{"compound": "cubic ordered RuGe₀.₅Si₀.₅", "space_group": "Fm-3m", "method": "PBEsol", "formation energy [eV per atom]": -0.5}